First-principles data

| compound | symmetry | case | theory | remark | result |
|---|---|---|---|---|---|
| 4H-SiC | - | N interstitial (N$_{\mathrm{i}}$) | r²SCAN with HSE06 band edges | - | ZPL energy for electron capture by the +1 charge state 2.13 eV; relaxation energy E$_{rel}$ (electron capture, initial charge +1) 0.44 eV; mean phonon energy ħω for electron capture at q = +1 114 meV; lower limit of the Huang-Rhys parameter for electron capture at q = +1 3.8; classical electron capture barrier ΔE$_{b}$ (initial charge +1) 1.64 eV; PL peak position for radiative electron capture by the +1 charge state 1.69 eV |
| Co2 Ge1 N1 Sr1 (001) surface | Cmcm | terminated by SrGe over Co and, on the other side, terminated by Co over N | r2SCAN | - | average surface energy 1.54 J/m^2; average isotropic surface stress (positive = tensile) 0.7 N/m |
| Rb3Tl2I5 | C2/m | Rb vacancy, site 4i at 0.2 0 0.8, in the growth that favours it most | r²SCAN+rVV10 with HSE06 band edges | further charges may be stable | defect formation enthalpy with the Fermi energy at midgap 0.44 eV |
| F6 Hf1 In2 | P$\bar{3}$m1 | - | r²SCAN+rVV10 | - | area-normalized exfoliation energy 17.9 meV Å⁻²; E$_{exf}$ 56 meV per atom; monolayer IP 6.25 eV; electron affinity (EA) of a single layer 1.88 eV |
| Sc3Mg2 | P4/mmm | (100) surface, ending in 3 Mg (out of ScMg4) over 5 Sc | r2SCAN | - | WF 3.41 eV |
| Nb3 S6 V1 | P6$_{3}$22 | dilute limit of Al doping | r2SCAN | it replaces V | solution enthalpy at the solid solubility limit -0.01 eV; change in volume on solute incorporation -1.2 Å³ per solute atom |
| 1T''-VTe$_{2}$ (40$\bar{1}$) surface | - | terminated by Te over Te, V, Te and V | r²SCAN+rVV10 | - | isotropic part of the surface stress tensor (positive for tension) 0.2 N/m |
| Hg1 Mg1 S4 Zn2 | I$\bar{4}$2m | Li atom occupying a Mg lattice site (Li$_{\mathrm{Mg}}$), defect formation energy minimized over growth conditions | r²SCAN with HSE06 band edges | - | defect formation energy ΔH$_{D}$,q (q = +1, E$_{F}$ = E$_{V}$) 0.24 eV; defect formation energy ΔH$_{D}$,q (q = -1, E$_{F}$ = E$_{V}$) 1.45 eV |
| Hf1 In1 Mg1 Rh1 (100) surface | P4mm | terminated by half a layer of MgHf over RhIn | r2SCAN | - | surface energy per unit area 1.64 J/m^2 |
| Pd1 Sc1 Si1 (101) surface | Pnma | terminated by ScSi over Sc | r2SCAN | - | surface energy per unit area 1.45 J/m^2 |
| fenaksite (KNaFeSi$_{4}$O$_{10}$) | - | (010)-oriented surface, terminated by O (out of 3 O) over Si, 2 O (out of 3 O) and KO$_{2}$ | r²SCAN+U | - | isotropic part of the surface stress tensor (positive for tension) 0.4 N/m |
| Mg5 O6 Zn1 | C2/m | Mg vacancy (V$_{\mathrm{Mg}}$), 4g site at (0, 0.33, 0), under growth conditions most favorable to the defect | r²SCAN with HSE06 band edges | further charges may be stable | defect formation energy ΔH$_{D}$,q (q = +2, E$_{F}$ = E$_{V}$) 4.09 eV; defect formation energy ΔH$_{D}$,q (q = -1, E$_{F}$ = E$_{V}$) 4.48 eV; defect formation energy ΔH$_{D}$,q (q = -2, E$_{F}$ = E$_{V}$) 6.14 eV |
| As4 Cd1 Mg1 Si2 | I$\bar{4}$ | O atom occupying an As lattice site (O$_{\mathrm{As}}$) | r²SCAN with HSE06 band edges | - | (+1/0) defect level above the top of the valence band 0.60 eV; (+1/0) defect level below the bottom of the conduction band 1.28 eV; (0/-1) defect level above the top of the valence band 0.94 eV; (0/-1) defect level below the bottom of the conduction band 0.94 eV |
| wurtzstannite Cu$_{2}$ZnSnS$_{4}$ | - | - | r²SCAN with HSE06 band edges | - | p-type pinning energy E$_{pin}$(p) − E$_{VBM}$ 0.16 eV; n-type doping limit below the CBM 0.44 eV |
| Ga2 Mg1 S2 Se2 | R$\bar{3}$m | Al atom occupying a Mg lattice site (Al$_{\mathrm{Mg}}$), defect formation energy minimized over growth conditions | r²SCAN+rVV10 with HSE06 band edges | - | defect formation enthalpy with the Fermi energy at midgap -0.59 eV |
| C1 Hf3 N2 (010) surface | Immm | terminated by C1 Hf3 N2 over C1 Hf3 N2 | r2SCAN | - | shift of the outer N atoms toward the vacuum, relative to the slab midplane 0.01 Å; shift of the outer C atoms toward the vacuum, relative to the slab midplane 0.04 Å; shift of the outer Hf atoms toward the vacuum, relative to the slab midplane -0.11 Å |